| formula | space group | method | remark | ΔE_mix vs. P4/mmm CoPd₂Al₃ and P4/mmm RuPd₂Al₃ [meV atom⁻¹] |
|---|---|---|---|---|
| CoRuPd₄Al₆ | I4/mmm | MACE-MPA-0 (machine-learned potential) | doubtful: the cell and its end members may not have kept one structure | 1.482 |